{"compound": "wurtzite GaN", "space_group": "P63mc", "system": "Cd on Ga's site next to Si on Ga's site, charge +1, spin 1/2, about C1 symmetry, nucleus: N with 3 Ga at 1.95 Å and 1 Cd at 2.27 Å, with the most spin", "method": "DD-PBE0 on HSE06 geometries", "¹⁴N isotropic hyperfine coupling constant [MHz]": 17.8, "¹⁴N anisotropic hyperfine constant b (A∥ = a + 2b) [MHz]": 25.0, "CQ(¹⁴N) [MHz]": 3.30, "spin density integrated over the atom's Voronoi cell [electrons]": 0.514}
{"compound": "bixbyite In₂O₃", "space_group": "Ia3̄, no. 206", "system": "nitrogen–magnesium defect pair (N_O–Mg_In), charge +1, spin 1/2, on the In site with 6 O at a mean 2.19 Å, about C1 symmetry, nucleus: N with 1 O at 1.37 Å, 2 In at 2.27 to 2.29 Å and 1 Mg at 2.34 Å, part of the defect and with the most spin", "method": "HSE06", "¹⁴N isotropic hyperfine coupling constant [MHz]": 29.3, "¹⁴N anisotropic hyperfine constant b (A∥ = a + 2b) [MHz]": 34.8, "CQ(¹⁴N) [MHz]": -5.72, "ηQ": 0.60, "spin density integrated over the atom's Voronoi cell [electrons]": 0.680, "site-projected net spin of s character (PAW sphere) [electrons]": 0.019}
{"compound": "alpha-Al₂O₃", "system": "nitrogen–germanium defect pair (N_O–Ge_Al), charge +1, spin 1/2, about C1 symmetry, nucleus: N with 1 Ge at 1.85 Å and 3 Al at 1.92 to 2.10 Å, part of the defect and with the most spin", "method": "PBEsol on HSE06 geometries", "¹⁴N isotropic hyperfine coupling constant [MHz]": 17.6, "¹⁴N anisotropic hyperfine constant b (A∥ = a + 2b) [MHz]": 34.1, "CQ(¹⁴N) [MHz]": 4.59, "spin density integrated over the atom's Voronoi cell [electrons]": 0.719}
{"compound": "BN", "space_group": "F4̄3m, no. 216", "system": "titanium incorporated on the boron sublattice, charge 0, spin 1/2, about D2d symmetry, nucleus: N with 4 B at 1.54 to 1.57 Å, 3.99 Å from the atom with the most spin, mean of 8 alike", "method": "r2SCAN on HSE06 geometries", "remark": "in a test radical the isotropic part was over 25% off the all-electron value", "¹⁴N isotropic hyperfine coupling constant [MHz]": 1.21, "¹⁴N anisotropic hyperfine constant b (A∥ = a + 2b) [MHz]": 0.15}
{"compound": "wurtzite AlN", "space_group": "P6₃mc, no. 186", "system": "iridium incorporated on the aluminum sublattice, charge -2, spin 1, about C3v symmetry, nucleus: N with 4 Al at 1.87 to 1.92 Å, 3.44 Å from the atom with the most spin, mean of 6 alike", "method": "DD-PBE0 on HSE06 geometries", "¹⁴N isotropic hyperfine coupling constant [MHz]": 0.82, "¹⁴N anisotropic hyperfine constant b (A∥ = a + 2b) [MHz]": 0.28, "CQ(¹⁴N) [MHz]": -0.15, "spin density integrated over the atom's Voronoi cell [electrons]": 0.010}
{"compound": "HfZrO₄", "space_group": "Pc, no. 7", "system": "tungsten–nitrogen defect pair (W_Hf–N_O), polar orthorhombic phase, Hf and Zr in alternate (001) planes, charge -1, spin 1, on the O site with 2 Hf and 2 Zr at a mean 2.19 Å, about C1 symmetry, nucleus: N with 1 W at 2.05 Å, 2 Zr at 2.09 to 2.18 Å and 1 Hf at 2.19 Å, part of the defect, 2.05 Å from the atom with the most spin", "method": "DD-PBE0 on HSE06 geometries", "¹⁴N isotropic hyperfine coupling constant [MHz]": -1.68, "¹⁴N anisotropic hyperfine constant b (A∥ = a + 2b) [MHz]": -1.04, "CQ(¹⁴N) [MHz]": 1.20, "spin density integrated over the atom's Voronoi cell [electrons]": 0.071}
{"compound": "monoclinic ZrO2", "space_group": "P21/c", "system": "N on O's site next to Y on Zr's site, charge -1, spin 1/2, on the O site with 4 Zr at a mean 2.21 Å, about C1 symmetry, nucleus: N with 3 Zr at 2.17 to 2.25 Å and 1 Y at 2.46 Å, part of the defect and with the most spin", "method": "DD-PBE0 on HSE06 geometries", "remark": "this charge is never the stable one", "¹⁴N isotropic hyperfine coupling constant [MHz]": 15.3, "¹⁴N anisotropic hyperfine constant b (A∥ = a + 2b) [MHz]": 35.9, "CQ(¹⁴N) [MHz]": 6.04, "spin density integrated over the atom's Voronoi cell [electrons]": 0.812}
{"compound": "monoclinic HfO2", "space_group": "P21/c", "system": "N on O's site next to interstitial Li, charge -1, spin 1/2, on the O site with 4 Hf at a mean 2.20 Å, about C1 symmetry, nucleus: N with 1 Li at 2.04 Å and 4 Hf at 2.13 to 2.23 Å, part of the defect, 3.95 Å from the atom with the most spin", "method": "HSE06", "remark": "this charge is never the stable one", "¹⁴N isotropic hyperfine coupling constant [MHz]": -0.91, "¹⁴N anisotropic hyperfine constant b (A∥ = a + 2b) [MHz]": 0.09, "CQ(¹⁴N) [MHz]": 0.53, "ηQ": 0.46, "spin density integrated over the atom's Voronoi cell [electrons]": 0.002, "p-projected spin magnetization within the atom's PAW sphere [electrons]": -0.004}
{"compound": "sinoite (Si₂N₂O)", "system": "oxygen–boron defect pair (O_N–B_Si), charge +1, spin 1/2, about C1 symmetry, nucleus: N with 1 B at 1.55 Å and 2 Si at 1.82 to 1.84 Å, with the most spin", "method": "HSE06", "¹⁴N isotropic hyperfine coupling constant [MHz]": 31.7, "¹⁴N anisotropic hyperfine constant b (A∥ = a + 2b) [MHz]": 38.7, "CQ(¹⁴N) [MHz]": 3.72, "ηQ": 0.30, "spin density integrated over the atom's Voronoi cell [electrons]": 0.796, "site-projected net spin of s character (PAW sphere) [electrons]": 0.021}
{"compound": "beta-Si₃N₄", "system": "selenium incorporated on the nitrogen sublattice, charge +2, spin 1/2, on the N site with 3 Si at a mean 1.73 Å, about C3h symmetry, nucleus: N with 3 Si at 1.78 Å, 2.75 Å from the atom with the most spin, mean of 2 alike", "method": "HSE06", "¹⁴N isotropic hyperfine coupling constant [MHz]": 19.9, "¹⁴N anisotropic hyperfine constant b (A∥ = a + 2b) [MHz]": 10.1, "CQ(¹⁴N) [MHz]": -0.98, "ηQ": 0.00, "spin density integrated over the atom's Voronoi cell [electrons]": 0.185, "site-projected net spin of s character (PAW sphere) [electrons]": 0.009}
{"compound": "tetragonal GeO₂", "system": "nitrogen–aluminum defect pair (N_O–Al_Ge), charge +1, spin 1/2, about C1 symmetry, nucleus: N with 1 O at 1.42 Å, 1 Al at 1.89 Å and 1 Ge at 1.94 Å, part of the defect and with the most spin", "method": "HSE06", "remark": "this charge is never the stable one", "¹⁴N isotropic hyperfine coupling constant [MHz]": 39.1, "¹⁴N anisotropic hyperfine constant b (A∥ = a + 2b) [MHz]": 42.4, "CQ(¹⁴N) [MHz]": -6.53, "ηQ": 0.74, "spin density integrated over the atom's Voronoi cell [electrons]": 0.790, "site-projected net spin of s character (PAW sphere) [electrons]": 0.024}